{"compound": "diamond-cubic Ge", "space_group": "Fd-3m", "system": "Al_Ge–N_Ge center, at the measured lattice, charge 0, atom: Ge with 3 Ge at 2.44 to 2.48 Å and 1 Al at 2.51 Å, 2.5 Å from the defect", "method": "r2SCAN ΔSCF", "remark": "such values missed their lab check; one k-point can split like atoms by about 0.3 eV", "Ge 2p core-electron binding energy shift (ΔCEBE) relative to the pristine lattice [eV]": -0.38, "initial-state contribution to the Ge 2p core-level shift relative to the perfect crystal [eV]": -0.38, "final-state contribution to the Ge 2p core-level shift relative to the perfect crystal [eV]": 0.00}